{"formula": "K2Mn3S4", "sg": "P2/c, No. 13", "case": "neutral interstitial K (K_{i}), 36-atom supercell", "xc": "GGA-PBEsol", "remark": "not the ground state", "total magnetization of the cell [Bohr magnetons]": 59, "largest single-site spin moment (m_max) [Bohr magnetons]": 4.162}
{"formula": "SiS2 (silicon disulfide)", "sg": "P2_1/c, No. 14", "case": "vanadium at the Si position, 1 out of 12", "xc": "MGGAC", "total magnetization of the cell [Bohr magnetons]": 1.025, "largest single-site spin moment (m_max) [Bohr magnetons]": 1.105}
{"formula": "Na2PbMnCl6", "sg": "R3", "case": "neutral Na vacancy (site 1 of 2), 30-atom cell", "xc": "MGGAC", "total magnetization of the cell [Bohr magnetons]": 14, "largest single-site spin moment (m_max) [Bohr magnetons]": 4.602}
{"formula": "In4AlP4Sb", "sg": "Cm, No. 8", "case": "neutral In monovacancy (V_{In}) (site 1 of 4), 30-atom supercell", "xc": "r²SCAN+D3(BJ)", "remark": "doubtful: the moment doesn't fit the electron count, so bands are partly filled on this k-mesh", "total magnetization of the cell [Bohr magnetons]": 1.667, "largest single-site spin moment (m_max) [Bohr magnetons]": 0.249}
{"formula": "CsRbPdS2", "sg": "Imm2, No. 44", "case": "neutral Pd monovacancy (V_{Pd}), 35-atom supercell", "xc": "r2SCAN meta-GGA", "total magnetization of the cell [Bohr magnetons]": 2, "largest single-site spin moment (m_max) [Bohr magnetons]": 0.330}
{"formula": "RbCrSnSe4", "sg": "Pm", "case": "neutral Se vacancy (site 3 of 4), 28-atom cell", "xc": "r2SCAN meta-GGA", "total magnetization of the cell [Bohr magnetons]": 12, "largest single-site spin moment (m_max) [Bohr magnetons]": 3.126}
{"formula": "L12 Fe3Ge", "case": "Ir at the Fe position (Ir_{Fe}), 1 out of 24", "xc": "HSE06 hybrid DFT", "remark": "doubtful", "total magnetization of the cell [Bohr magnetons]": 66.7}
{"formula": "Ga5As4Sb", "sg": "I-4, No. 82", "case": "neutral Ga antisite on the Sb site (Ga_{Sb}), 40-atom supercell", "xc": "HSE06 hybrid DFT", "remark": "doubtful", "total magnetization of the cell [Bohr magnetons]": 0.250, "largest single-site spin moment (m_max) [Bohr magnetons]": 0.040}
{"formula": "LaCrF6", "sg": "Fm-3m", "case": "neutral Cu interstitial, 32-atom cell", "xc": "BEEF-vdW", "total magnetization of the cell [Bohr magnetons]": 13, "largest single-site spin moment (m_max) [Bohr magnetons]": 2.801}
{"formula": "LiZnCl3", "case": "neutral Cl monovacancy (V_{Cl}) (2-fold site) in a sheet, 40-atom supercell", "xc": "DFT-LDA", "total magnetization of the cell [Bohr magnetons]": 1, "largest single-site spin moment (m_max) [Bohr magnetons]": 0.153}
{"formula": "Ba2LaRuO6", "sg": "P-1, No. 2", "case": "Rb at the Ba position (Rb_{Ba}), 1 out of 6", "xc": "GGA-PBEsol", "remark": "not the ground state", "total magnetization of the cell [Bohr magnetons]": 8}
{"formula": "ZrFe12", "sg": "Immm", "case": "neutral N interstitial, 26-atom cell", "xc": "HISS", "total magnetization of the cell [Bohr magnetons]": 64.88, "largest single-site spin moment (m_max) [Bohr magnetons]": 3.176}
{"formula": "Ga2S2Te", "sg": "I4_1md, No. 109", "case": "Ca at the Ga position (Ca_{Ga}), 25% Ca doping", "xc": "r2SCAN meta-GGA", "total magnetization of the cell [Bohr magnetons]": 1, "largest single-site spin moment (m_max) [Bohr magnetons]": 0.305}
{"formula": "Fe2GaAl", "sg": "P4/mmm, No. 123", "case": "neutral Al monovacancy (V_{Al}), 32-atom supercell", "xc": "HSE06 hybrid DFT", "remark": "doubtful", "total magnetization of the cell [Bohr magnetons]": 37.01}
{"formula": "YCo3O6", "sg": "C2/m", "case": "Mn substituting for Co (site 1 of 2), 1 in 9", "xc": "GGA-PBEsol", "total magnetization of the cell [Bohr magnetons]": 2, "largest single-site spin moment (m_max) [Bohr magnetons]": 2.020}
{"formula": "Sc3IrO7", "sg": "C222_1, No. 20", "case": "neutral O monovacancy (V_{O}) (site 4 of 5), 44-atom supercell", "xc": "r2SCAN meta-GGA", "remark": "not the ground state", "total magnetization of the cell [Bohr magnetons]": 6, "largest single-site spin moment (m_max) [Bohr magnetons]": 0.860}
{"formula": "CrO2F2 (chromyl fluoride)", "sg": "P2_1/c, No. 14", "case": "Nb at the Cr position (Nb_{Cr}), 1 out of 8", "xc": "HSE06 hybrid DFT", "total magnetization of the cell [Bohr magnetons]": 1, "largest single-site spin moment (m_max) [Bohr magnetons]": 0.571}
{"formula": "VPt3S2Se6", "case": "Rh at the Pt position (Rh_{Pt}) (site 3 of 3) in a sheet, 11.1% Rh doping", "xc": "r2SCAN meta-GGA", "total magnetization of the cell [Bohr magnetons]": 2, "largest single-site spin moment (m_max) [Bohr magnetons]": 1.184}
{"formula": "MoI3 (molybdenum triiodide)", "sg": "Pmmn, No. 59", "case": "Te at the I position (Te_{I}) (site 2 of 4), 1 out of 24", "xc": "N12", "total magnetization of the cell [Bohr magnetons]": 0.999}
{"formula": "Ba2SrNBi", "sg": "P2/m", "case": "Sn substituting for Bi, 1 in 6", "xc": "DFT-LDA", "remark": "doubtful", "total magnetization of the cell [Bohr magnetons]": 0.004, "largest single-site spin moment (m_max) [Bohr magnetons]": 0.001}
{"formula": "Sc3PdAg3O8", "sg": "C2/m", "case": "Hg substituting for Ag (site 2 of 2), 1 in 6", "xc": "GGA-PBEsol", "remark": "doubtful", "total magnetization of the cell [Bohr magnetons]": 0.489, "largest single-site spin moment (m_max) [Bohr magnetons]": 0.126}
{"formula": "BaNiO3 (barium nickelate)", "sg": "P6_3mc, No. 186", "case": "Al at the Ni position (Al_{Ni}), 1 out of 6", "xc": "GAM", "total magnetization of the cell [Bohr magnetons]": 0.989, "largest single-site spin moment (m_max) [Bohr magnetons]": 0.089}
{"formula": "Cu3FeSe4", "sg": "P-43m", "case": "Cr substituting for Fe, 1 in 4", "xc": "HSE06 hybrid DFT", "total magnetization of the cell [Bohr magnetons]": 10, "largest single-site spin moment (m_max) [Bohr magnetons]": 3.473}
{"formula": "Ti5Te4", "sg": "I4/m, No. 87", "case": "Co at the Ti position (Co_{Ti}) (12-fold site), 10% Co doping", "xc": "HSE06 hybrid DFT", "remark": "doubtful: the cells may differ in a second way, such as a distortion that only some of them made, so their differences needn't come from the stated change", "total magnetization of the cell [Bohr magnetons]": 2.078, "largest single-site spin moment (m_max) [Bohr magnetons]": 1.990}
{"formula": "MgLu2TiO6", "sg": "P2_1/c, No. 14", "case": "neutral Ti monovacancy (V_{Ti}), 40-atom supercell", "xc": "DFT-LDA", "total magnetization of the cell [Bohr magnetons]": 4, "largest single-site spin moment (m_max) [Bohr magnetons]": 0.462}
{"formula": "CsNbCl6 (cesium hexachloroniobate(V))", "sg": "R-3m, No. 166", "case": "W at the Nb position (W_{Nb}), 1 out of 4", "xc": "vdW-DF", "total magnetization of the cell [Bohr magnetons]": 1, "largest single-site spin moment (m_max) [Bohr magnetons]": 0.749}
{"formula": "ScCo", "sg": "Pm-3m, No. 221", "case": "W at the Sc position (W_{Sc}), 1 out of 16", "xc": "AM05", "remark": "doubtful: the moment doesn't fit the electron count, so bands are partly filled on this k-mesh", "total magnetization of the cell [Bohr magnetons]": 3.519, "largest single-site spin moment (m_max) [Bohr magnetons]": 0.368}
{"formula": "Mg3CdSn2O8", "sg": "C2/m, No. 12", "case": "neutral Mg monovacancy (V_{Mg}) (4-fold site), 28-atom supercell", "xc": "TASK", "remark": "doubtful", "total magnetization of the cell [Bohr magnetons]": 2}
{"formula": "wurtzite-stannite Ag2HgSnSe4", "case": "Mo at the Ag position (Mo_{Ag}), 1 out of 8", "xc": "r²SCAN+D3(BJ)", "total magnetization of the cell [Bohr magnetons]": 1, "largest single-site spin moment (m_max) [Bohr magnetons]": 0.794}
{"formula": "Ca2VO3", "sg": "Immm, No. 71", "case": "neutral vanadium antisite on the Ca site, 36-atom supercell", "xc": "r²SCAN-L", "total magnetization of the cell [Bohr magnetons]": 3, "largest single-site spin moment (m_max) [Bohr magnetons]": 2.518}
{"formula": "SiO2 (silica)", "sg": "C2/m, No. 12", "case": "Pd at the Si position (Pd_{Si}) (site 1 of 2), 1 out of 12", "xc": "PBEsol+SOC", "total magnetization of the cell [Bohr magnetons]": 1.985, "largest single-site spin moment (m_max) [Bohr magnetons]": 0.788, "highest atom-resolved orbital moment m_L in absolute value [Bohr magnetons]": 0.011}
{"formula": "CuSiO3 (copper metasilicate)", "sg": "Pmma, No. 51", "case": "Ti at the Si position (Ti_{Si}), 12.5% Ti doping", "xc": "GGA-PBEsol", "remark": "not the ground state", "total magnetization of the cell [Bohr magnetons]": 8, "largest single-site spin moment (m_max) [Bohr magnetons]": 0.687}